Computed values

1. molybdenum carbide (Mo₄C₃) (R3m): PET-OMat-S (machine-learned potential) volume per atom 11 Å^3/atom
2. gallium oxide (GaO) (Immm): GW (G0W0 from HSE06) theoretical minimum direct band gap 3.983 eV
3. strontium barium sulfide (Sr₃BaS₄) (Pm3̄m): rev-vdW-DF2 volume per atom 29 Å^3/atom
4. Nb2AuC (P63/mmc): MS-PBEl volume per atom 15 Å^3/atom
5. GaAl7N8 (P3m1): HSE06 theoretical bandgap energy 4.9 eV
6. Cu4Hg2SiGeS8 (Pm): SevenNet-l3i5 (machine-learned potential) volume per atom 20 Å^3/atom
7. Cu2HgSiSeTe3 (Cm), -2.4% uniaxial strain along [100]: HLE17 theoretical bandgap energy 0.5 eV
8. cesium cadmium hydride (Cs₃CdH₅) (I4/mcm): PBEsol theoretical minimum direct band gap 2.414 eV
9. SrCu2SiSe2Te2 (C2): HSE06 theoretical minimum direct band gap 1.928 eV
10. 4H-GeC: GFN1-xTB (tight binding) volume per atom 12 Å^3/atom
11. CV₂ (P3̄m1), +2.4% uniaxial deformation along [112̄0], cell otherwise fixed: HSE06 theoretical bandgap energy 0.0 eV [experimental value: unstrained VC0.5 (alloy, orthorhombic, Pbcn): band gap = 0 eV (a metal, no gap)]
12. sodium lanthanum bismuth sulfide (Na₂LaBiS₄) (P2/m): DD-r2SCANH theoretical bandgap energy 3.0 eV
13. K₂SCl₆ (C2/m): PET-MAD-S 1.6 (machine-learned potential) (remark: without LO-TO splitting) highest-frequency Γ mode without LO–TO splitting 369 cm-1
14. titanium niobium sulfide (TiNbS) (P4/nmm): GFN1-xTB (tight binding) (remark: doubtful: it relaxed to a cell whose proportions differ from the given one's by over 8%) density of states within about 0.4 eV of the Fermi energy 2.380 states/eV per atom, Γ-point frequency of the computational cell's topmost phonon branch 351.1 cm-1
15. magnesium tantalum aluminum boride (Mg₂TaAlB₈) (P6/mmm): SevenNet-l3i5 (machine-learned potential) lowest ω_opt(Γ) (< 0 if imaginary) 65.33 cm-1
16. InGaSTe (Pm), -2% biaxial strain in the (001) plane: LDA theoretical bandgap energy 0.5 eV
17. Sc-Zr-Rh compound ScZrRh₂ (Fm3̄m): PBEsol density of states within about 0.2 eV of the Fermi energy 0.779 states/eV per atom, Fermi-surface average of vF 4.228 10⁵ m/s
18. VSi₂I₆ (C2/m): N12 effective mass of electrons 0.41 mₑ
19. θ-TaN (P6̄m2): r2SCAN elastic-constant Debye temperature TD 616.1 K
20. aluminum tin oxide (Al₂Sn₄O₁₁) (P1̄): rVV10 volume per atom 13 Å^3/atom
21. Mo-Pt-Rh compound Mo₂PtRh (Pmm2): LAK (remark: doubtful: it includes the strain energy of another functional's geometry) formation energy per atom -0.2 eV per atom
22. Ti-Rh-Al compound Ti₂RhAl₃ (P3m1): HSE06 formation energy per atom -0.4 eV per atom
23. Mg-Al compound Mg₃Al (Pm3̄m): r2SCAN electron-phonon coupling parameter 0.348, electron mean free path λ (300 K) 17.26 nm
24. BaYNi2Si2 (P4mm): r2SCAN (remark: doubtful: it relaxed to a cell whose proportions differ from the given one's by over 8%) theoretical bandgap energy 0.0 eV